Formula & Space group & Case & Functional & Calculated VBM–CBM gap [eV] \\
\hline
CaYLi$_{2}$Pb$_{2}$ & P$\bar{3}$m1, no. 164 & - & PBEsol & 0.00 \\
V$_{2}$RhCo & P4/mmm, no. 123 & on the lattice of V2RhPt & HSE06 & 0.00 \\